Simulation summary

SrPbTi2O6 (P4/mmm), P4/mmm order with 67% unlike pairs by DFT (PBE) => volume 12.4 Å³ per atom